Simulation summary

Task: estimate the r²SCAN result for Sc3BeC4 (Immm).
Answer: net moment 0.00 μB per atom

Task: estimate the r²SCAN result for Fe$_{6}$Co$_{9}$Cu (Pm$\bar{3}$m).
Answer: net moment 2.13 μB per atom